First-principles data

At the r2SCAN level, fcc Pd (remark: doubtful) shows a density of states within about 0.4 eV of the Fermi energy of 1.602 states/eV per atom.
At the PBEsol level, the point defect Ti_Zr (11-fold site) in omega-phase Zr (11.1% Ti doping) shows a density of states within about 0.4 eV of the Fermi energy of 1.088 states/eV per atom.
At the PBE level, the point defect Zn_Li in LiFeAs (lithium iron arsenide) (space group No. 129) (25% Zn doping) shows a density of states within about 0.4 eV of the Fermi energy of 0.595 states/eV per atom, a net spin magnetisation per cell of 0.000 μB and a highest spin magnetic moment among all atomic sites of 0.000 μB.
At the PBEsol level, the neutral point defect V_Si (10-fold site) in Ta₅Si₃ (tantalum silicide) (space group No. 69) (32-atom simulation cell) shows a density of states within about 0.4 eV of the Fermi energy of 0.364 states/eV per atom.
At the LDA level, IrPtSi2 (space group P21/m) shows a density of states within about 0.4 eV of the Fermi energy of 0.166 states/eV per atom.
According to r2SCAN, intermetallic Li₂NaHg (space group No. 225) has a density of states within about 0.4 eV of the Fermi energy of 0.435 states/eV per atom.
According to PBE+D3(BJ), the point defect N_S (next to 3 Ta) in TaNbS₄ (tantalum niobium sulfide) (space group No. 187) (sublattice concentration 1/16) (remark: doubtful) has a density of states within about 0.4 eV of the Fermi energy of 0.642 states/eV per atom.
At the PBEsol level, intermetallic PtPd₂ (space group No. 164) (remark: doubtful) shows a density of states within about 0.4 eV of the Fermi energy of 1.526 states/eV per atom.
According to RPBE, face-centered cubic K has a density of states within about 0.4 eV of the Fermi energy of 0.832 states/eV per atom.
At the PBEsol level, a neutral W interstitial in NbWSSe3 (space group P3m1) (24-atom cell) (remark: doubtful) shows a density of states within about 0.4 eV of the Fermi energy of 0.337 states/eV per atom.
At the PBEsol level, the neutral point defect V_Al (next to 9 Al and 3 Mo) in intermetallic MoAl₅ (space group No. 2) (36-atom simulation cell) shows a density of states within about 0.4 eV of the Fermi energy of 0.215 states/eV per atom.
At the PBE level, Nb2Mo2SeS5 (space group Pm) shows a density of states within about 0.4 eV of the Fermi energy of 0.417 states/eV per atom and a ΔH_mix relative to NbMoSe₃ (P21/m) and NbMoS₃ (P21/m) of 4.789 meV per atom.
At the PBE level, the point defect Bi_Re in MoReS₂Te₂ (space group No. 44) (sublattice concentration 1/4) shows a density of states within about 0.4 eV of the Fermi energy of 0.458 states/eV per atom.
According to PBEsol, the point defect Ni_Cu in L12 Au₃Cu (sublattice concentration 1/8) has a density of states within about 0.4 eV of the Fermi energy of 0.369 states/eV per atom.
According to AM05, a neutral Si interstitial in orthorhombic PtSi (space group Pnma) (32-atom cell) has a density of states within about 0.4 eV of the Fermi energy of 0.323 states/eV per atom.
According to PBEsol, Au5CuSn6 (space group P-3m1) has a density of states within about 0.4 eV of the Fermi energy of 0.333 states/eV per atom, a G_VRH of 25.28 GPa, a polycrystalline Young's modulus (Hill) of 69.38 GPa, an elastic stiffness c11 of 112.1 GPa, an elastic stiffness c12 of 83.62 GPa and an elastic stiffness c13 of 65.52 GPa.
According to revPBE+D3(BJ), the point defect In_Cd (next to 6 Se) in Cd₃SSe₂ (space group No. 164) (sublattice concentration 1/12) has a density of states within about 0.4 eV of the Fermi energy of 0.073 states/eV per atom.
According to r²SCAN+rVV10, NbWS4 (space group P-6m2) has a density of states within about 0.4 eV of the Fermi energy of 0.349 states/eV per atom.
According to PBEsol, a neutral Ta vacancy in C15 TaV2 (space group Fd-3m) (24-atom cell) (remark: doubtful) has a density of states within about 0.4 eV of the Fermi energy of 1.210 states/eV per atom.
At the PBEsol level, intermetallic ThCo₂ (space group No. 191) shows a density of states within about 0.4 eV of the Fermi energy of 1.347 states/eV per atom.
At the PBEsol level, the point defect Sr_Ba (10-fold site) in Ba₇Ga₄As₉ (barium gallium arsenide) (space group No. 59) (sublattice concentration 1/14) shows a density of states within about 0.4 eV of the Fermi energy of 0.081 states/eV per atom.
According to r2SCAN, a neutral Ti vacancy in TaTiB4 (space group P6/mmm) (24-atom cell) has a density of states within about 0.4 eV of the Fermi energy of 0.150 states/eV per atom.
At the r²SCAN+rVV10 level, Mo₂S₅Se₃Ta₂ (space group No. 6) (remark: doubtful) shows a density of states within about 0.4 eV of the Fermi energy of 0.431 states/eV per atom.
At the PBEsol level, Zr₂TaNb₅N₅ (zirconium tantalum niobium nitride) (space group No. 25) shows a density of states within about 0.4 eV of the Fermi energy of 0.564 states/eV per atom.